r2SCAN+rVV10 run on α-cristobalite SiO2(101) with a single-silanol density of 4.9 nm⁻², loss peak (mostly the O-H stretch of weakly hydrogen-bonded OH bonded to Si; the higher in wavenumber of 2 such) in the infrared difference spectrum (after less before, reacting groups only, field normal to the surface, 20 cm-1 line width) of the step O-SiMe3* + HfCl4 → O-HfCl3* + SiMe3Cl (earlier: SiMe3(NMe2) binds at O-H and loses NMe2 as HNMe2), 1.6 nm² cell (remark: such values missed their lab check in r2SCAN+rVV10; the product may have lower forms) finished: harmonic vibrational wavenumber ν̃ = 3743 1/cm